First-principles data

GFN1-xTB (tight binding) run on NbW2ReS8 [#25], (010) biaxial strain, ε = -2.4% (remark: doubtful: it relaxed to a cell whose proportions differ from the given one's by over 8%) finished: atomic volume = 16 Å³/atom
GLLB-SC run on In3AlP2As2 [Pmm2], +1.5% biaxial strain in the (001) plane finished: theoretical minimum direct energy gap = 1.006 eV
optB88-vdW run on chalcopyrite silver indium disulfide, (110) biaxial strain, ε = -3% finished: effective mass of electrons = 0.08 m₀
DFT-LDA run on CdI2-type platinum(IV) selenide, +3% biaxial strain parallel to (0001), zero out-of-plane strain finished: N(E) within ~0.2 eV of E_F = 0.259 states/eV per atom, strain energy per atom = 27.83 meV/atom, average in-plane stress (σ_xx + σ_yy)/2 (tensile > 0) = 7.224 GPa